According to PET-MAD (on structures that it relaxed, not DFT), a Heusler Co2MnGe(110) slab has a barrier to splitting gaseous CH4 by a learned potential, which relaxed the structures of 0.16 eV and a barrier to splitting adsorbed CH4 by a learned potential, which relaxed the structures of 0.40 eV.

At the PET-MAD, on structures that it relaxed and DFT didn't level, the (10-12) surface of thorium rhodium phosphide (ThRhP) [P6_3/mmc] (remark: on (10−12), nearest to Rh and Th) shows a barrier to splitting gaseous CH4 by a learned potential, which relaxed the structures of 0.73 eV and a transition-state energy for splitting CH4 by a learned potential, which relaxed the structures of 0.73 eV.

According to PET-MAD (on structures that it relaxed, not DFT), the (10-14) surface of thorium zirconium nitride (ThZrN2) [R-3m] has a barrier to splitting gaseous CH4 by a learned potential, which relaxed the structures of 0.59 eV and a barrier to splitting adsorbed CH4 by a learned potential, which relaxed the structures of 0.94 eV.